Computed values

r²SCAN predicts that a (121)-oriented surface of Ni5ThP2 (space group Immm) (NM calculation) has a surface energy σ of 1.54 J/m².
r²SCAN gives a (221)-oriented surface of Al6Mn (space group Cmcm) a surface energy σ of 1.28 J/m².
r²SCAN gives a (100)-oriented surface of calcio-olivine (Ca2SiO4) a surface energy σ of 1.08 J/m².
r²SCAN gives a (310)-oriented surface of Ni4Cu3LaO12 (space group Im-3) a surface energy σ of 1.41 J/m².
r2SCAN+rVV10 gives a (312)-oriented surface of InKSe2 (space group I-42d) a surface energy σ of 0.48 J/m².
r²SCAN gives the (10-11) surface of SrGeTeO6 (space group P312) (remark: may be polar) a surface energy σ of 1.04 J/m².
r²SCAN predicts that a (10-12)-oriented surface of BeLiSb (space group P6_3mc) has a surface energy σ of 0.78 J/m².
r2SCAN+rVV10 predicts that a (101)-oriented surface of SnMgAg2Te4 (space group I-42m) has a surface energy σ of 0.41 J/m².
r²SCAN gives the (011) surface of Ti3ZnO (space group Cmcm) a surface energy σ of 2.08 J/m².
r2SCAN+rVV10 predicts that the (112) surface of AgCuZnGeTe4 (space group I-4) (remark: may be polar) has a surface energy σ of 0.52 J/m².
r2SCAN+rVV10 gives a (121)-oriented surface of Tl4SI2 (space group Pbam) (remark: perhaps lowered by a distortion) a surface energy σ of 0.24 J/m².
r2SCAN+rVV10 predicts that the (111) surface of C4N4S3 (space group Pbcn) has a surface energy σ of 0.17 J/m².
r²SCAN predicts that a (11-22)-oriented surface of AgCaAs (space group P-62m) has a surface energy σ of 0.91 J/m².
r²SCAN predicts that a (001)-oriented surface of Al2CdAu7 (space group I4/mmm) has a surface energy σ of 0.96 J/m².
r²SCAN gives a (110)-oriented surface of Co3Mn5 (space group P4/mmm) a surface energy σ of 2.19 J/m².
r²SCAN predicts that a (530)-oriented surface of BiAuNa2 (space group Cmcm) (remark: may be polar) has a surface energy σ of 0.44 J/m².
r²SCAN predicts that a (110)-oriented surface of SnRu (space group P2_13) has a surface energy σ of 1.50 J/m².
r²SCAN gives a (110)-oriented surface of Be3Co (space group I4/mmm) a surface energy σ of 2.88 J/m².
r²SCAN gives the (110) surface of half-Heusler MgNiSb (space group F-43m) (no spin) a surface energy σ of 1.10 J/m².
r2SCAN+rVV10 predicts that a (010)-oriented surface of kurnakovite (MgB3O3(OH)5·5H2O) has a surface energy σ of 0.38 J/m².
r²SCAN gives the (221) surface of KBr (space group Pm-3m) a surface energy σ of 0.21 J/m².
r²SCAN predicts that the (102) surface of KSCN (space group Pbcm) has a surface energy σ of 0.17 J/m².
r2SCAN+rVV10 gives a (10-10)-oriented surface of MoHfP (space group P-62m) a surface energy σ of 2.68 J/m².
r2SCAN+rVV10 gives a (001)-oriented surface of MgCaSrP2 (space group Cmc2_1) (remark: may be polar) a surface energy σ of 0.92 J/m².